DFT results

When the reaction O-H* + HfCp(OMe)3 → O-Hf(C5H5)(OMe)2* + MeOH (HfCp(OMe)3 = (cyclopentadienyl)trimethoxohafnium) at a full inhibitor layer of butanethiol (bound by BuSH + OH* → C4H9S* + H2O; 3.3 per nm²), less one molecule per cell, on amorphous HfO2 with 6.7 OH per nm² (1.19 nm² cell) is calculated with r²SCAN+rVV10 (remark: one patch of a glass that a learned potential made), the reacting H-O distance at the transition state (shorter of two) is 1.20 Å, the reacting H-O distance at the transition state (longer of two) is 1.21 Å, the reacting Hf-O distance at the transition state (shorter of two) is 2.14 Å and the reacting Hf-O distance at the transition state (longer of two) is 2.17 Å.

When the reaction [C2H3O2]* + Mo(MeCp)(CO)2(NO) → [C2H3O2]Mo(MeCp)(CO)(NO)* + CO (Mo(MeCp)(CO)2(NO) = dicarbonyl(methylcyclopentadienyl)(nitrosyl)molybdenum) at a full inhibitor layer of acetic acid (bound by AcOH + OH* → C2H3O2* + H2O; 3.4 per nm²), less one molecule per cell, on a-SiO₂ with an OH site density of 4.1 sites/nm² (1.45 nm² surface unit cell) is calculated with HSE06-D3(BJ)//r²SCAN+rVV10 (remark: not checked against measurements; from a constrained structure, not a true saddle; one patch of a glass that a learned potential made; the slab has a lower form), the transition-state energy (relative to the separated reactants) is 0.84 eV and the activation barrier (from the adsorbed state) is 1.62 eV.

We ran transition-state theory on r²SCAN+rVV10 on the reaction CCTBA → Co2(CO)6* + C6H10* (CCTBA = dicobalt hexacarbonyl tert-butylacetylene) at a full inhibitor layer of aniline (bound by aniline → C6H6N* + ½ H2; 4.5 per nm²), less one molecule per cell, on clean TiN (100) facet (1.78 nm² surface unit cell, gas-phase pressure of 10 Pa) (remark: not checked against measurements; from a constrained structure, not a true saddle; its electronic state is in doubt; the inhibitors move aside, over an unknown barrier; with estimated vibrations) and found that its log10 of the prefactor of the reaction from the adsorbed state in s⁻¹ (250 °C) is 12.9 and its log10 of the rate constant of the reaction from the adsorbed state in s⁻¹ (250 °C) is -36.6.